Calculated properties

Mo2STe3 (space group Pmc21) | rev-vdW-DF2 | volume per atom 23.7 Å³/atom
ordered ZnTe0.25Se0.75 (space group P-43m, no. 215), S_Te, 1 out of 4 | PBE0@PBE | calculated max. energy gap near EF 2.809 eV | calculated energy separation between the highest filled and lowest empty states 2.809 eV
TaHfN2(11-20) (space group P-6m2, no. 187), 4.5 Å slab | r²SCAN (remark: doubtful: it includes the strain energy of another functional's geometry) | surface energy per unit area 2.56 J/m^2
aluminum tantalate(001) (space group P2/c, no. 13), 7.3 Å slab | GGA-PBEsol | VBM depth below vacuum 6.65 eV
FeCo(100) (space group Cmmm, no. 65), 4.2 Å slab | DFT-LDA | calculated Eg 0.00 eV [observed: bulk FeCo (phase not stated): band gap 0 eV (metallic, no gap)]
ordered Hg0.125Zn0.875S0.75Se0.25 (space group Cm, no. 8), neutral V_S (site 6 of 6), supercell size: 32 atoms | GGA-PBEsol | calculated max. energy gap near EF 1.307 eV | calculated energy separation between the highest filled and lowest empty states 1.307 eV
VMoS4 (space group P-6m2, no. 187), As_S (next to 3 Mo), 25% As doping | optB88-vdW | density of states N(E) averaged over approximately EF ± 0.4 eV 0.717 states/eV per atom
Co3NiSi8 (space group Pmmm) | GGA-PBEsol | a-axis length 3.771 Å | cell length b 5.348 Å | unit-cell parameter c 7.532 Å
Ta5NbC6 (space group P2/m), Mo substituting for Ta (site 3 of 3), 1 in 10 | GGA-PBE | a-axis length 5.476 Å | cell length b 3.162 Å | unit-cell parameter c 7.746 Å | average distance from the dopant site to its 6 nearest neighbors 2.242 Å | relative change in volume per atom -0.539 %
Mg2Zn2SeTe3 (space group Pmm2) | GGA-PBE | conduction-band effective mass 0.13 m_0
IrWO4(010) (space group Cmmm, no. 65), 13.3 Å slab | DFT-LDA | workfunction 5.13 eV
ordered In0.4Al0.6As(11-20) (space group R3m, no. 160), 8.3 Å slab | GGA-PBEsol | VBM depth below vacuum 5.23 eV
MnCuKS2 (space group I-4m2, no. 119) | GGA-PBEsol | heat of formation -0.72 eV per atom
B2 CoAl (space group Pm-3m), (110) surface, 4.0 Å film | GGA-PBE | workfunction 4.72 eV
ordered Hf0.25Ti0.75Si0.5Ge0.5 (space group Fmmm, no. 69) | GGA-PBE | calculated Eg 0.00 eV
ordered PbS0.6Se0.4 (space group C2/m, no. 12), neutral V_S (site 1 of 2), 30-site supercell, all Δμ = 0 relative to the elemental phases | DFT-LDA (remark: doubtful: it includes the strain energy of another functional's geometry) | formation energy 2.50 eV